* corundum (Al2O3), pair made of a Zn atom occupying an Al lattice site and a N atom occupying an O lattice site: DFT-r2SCAN (remark: N_O–Zn_Al(+4) may not be converged) binding energy (positive if they attract) (N_O(+3) + Zn_Al(+1) → N_O–Zn_Al(+4)) 0.77 eV
* monoclinic Cu3Se2O6F2 (C2/m): DFT-HSE06 calculated layer band gap 3.88 eV
* orthorhombic Li3P7 (P2_12_12_1), As atom occupying a P lattice site, site 4a at 0.03 0.93 0.23: r²SCAN with HSE06 band edges (remark: further charges may be stable) emission width at 300 K (hole capture at charge -2) 0.39 eV
* rock salt TmN (110) surface, half a plane of TmN termination above TmN, from the bulk band edges: DFT-r2SCAN (remark: 4f levels left out) ionization potential 3.55 eV
* β-Si3N4 (P6_3/m), pair made of a Hf atom occupying a Si lattice site and a C atom occupying a N lattice site: DFT-HSE06 (remark: some electrons of C_N–Hf_Si(-2) may be the host's own) binding energy (positive if they attract) (C_N(-1) + Hf_Si(-1) → C_N–Hf_Si(-2)) -0.93 eV
* monoclinic Ga2SO9TeH2 (P2_1/m): r²SCAN+rVV10 layer ionisation energy 7.91 eV, layer electron affinity 4.40 eV, layer thickness between outermost nuclei 8.28 Å, layer spacing in the crystal 6.92 Å, shortest contact between layers 2.59 Å
* monoclinic CuNdS2 (P2_1/c), vacant S site, site 4e at 0.41 0.12 0.72: r²SCAN with HSE06 band edges zero phonon line (hole capture at charge +1) 1.19 eV, relaxation energy (hole capture at charge +1) 0.48 eV, mean phonon energy (hole capture at charge +1) 20 meV, lower bound on the Huang Rhys factor (hole capture at charge +1) 24.5, classical barrier to nonradiative capture (hole capture at charge +1) 0.26 eV, emission peak if radiative (hole capture at charge +1) 0.71 eV
* alpha-CsB5O8 (011) surface, B termination above O, from the bulk band edges: DFT-r2SCAN ionization potential 7.80 eV
* K2GeSe3 (P-1), Br on Se's site, site 2i at 0.37 0.81 0.92: DFT-HSE06 transition level above valence band (+1/0) 1.64 eV, transition level below conduction band (+1/0) 1.02 eV, transition level above valence band (0/-1) 1.71 eV, transition level below conduction band (0/-1) 0.96 eV
* tetragonal Zn3MgSe4 (I-42m), Ni atom occupying a Mg lattice site: DFT-HSE06 transition level above valence band (0/-1) 2.05 eV, transition level below conduction band (0/-1) 0.63 eV
* tetragonal UK2O4 (I4/mmm), Ta atom occupying a U lattice site: r²SCAN with HSE06 band edges zero phonon line (electron capture at charge 0) 2.37 eV, relaxation energy (electron capture at charge 0) 1.03 eV, mean phonon energy (electron capture at charge 0) 48 meV, lower bound on the Huang Rhys factor (electron capture at charge 0) 21.6, classical barrier to nonradiative capture (electron capture at charge 0) 0.44 eV, emission peak if radiative (electron capture at charge 0) 1.34 eV
* fluorite CaF2, pair made of an O atom occupying a F lattice site and a La atom occupying a Ca lattice site: DFT-HSE06 metastable transition level above valence band (0/-1) 9.36 eV, metastable transition level below conduction band (0/-1) 0.09 eV